{"formula": "RuBi2", "sg": "Fm-3m", "xc": "LDA (VWN)", "remark": "doubtful: it includes the strain energy of another functional's geometry", "relative energy vs. the C2/m polymorph [meV atom⁻¹]": 84.12}
{"formula": "Zn3Sb2", "sg": "P-3m1", "xc": "OFR2", "remark": "doubtful: it includes the strain energy of another functional's geometry", "relative energy vs. the C2/m polymorph [meV atom⁻¹]": 57.84}
{"formula": "BiI", "sg": "F-43m", "xc": "LDA (VWN)", "remark": "doubtful: it includes the strain energy of another functional's geometry", "relative energy vs. the C2/m polymorph [meV atom⁻¹]": 881.0}
{"formula": "AsS2", "sg": "P63/mmc", "xc": "PET-OMat-S (machine-learned potential)", "remark": "doubtful: it includes the strain energy of another functional's geometry", "relative energy vs. the C2/m polymorph [meV atom⁻¹]": 352.8}
{"formula": "CoGe", "sg": "P63/mmc", "case": "started as wurtzite", "xc": "PET-OMat-S (machine-learned potential)", "relative energy vs. the C2/m polymorph [meV atom⁻¹]": 455.9}
{"formula": "RhCo", "sg": "Pm-3m", "xc": "vdW-DF-cx", "remark": "doubtful: it includes the strain energy of another functional's geometry", "relative energy vs. the C2/m polymorph [meV atom⁻¹]": 140.8}
{"formula": "CaCu2Sn2", "sg": "Cmcm", "xc": "SevenNet-0 (machine-learned potential)", "relative energy vs. the C2/m polymorph [meV atom⁻¹]": 24.03}
{"formula": "TiS2", "sg": "Pa-3", "xc": "PET-OMat-S (machine-learned potential)", "remark": "doubtful: it includes the strain energy of another functional's geometry", "relative energy vs. the C2/m polymorph [meV atom⁻¹]": 159.9}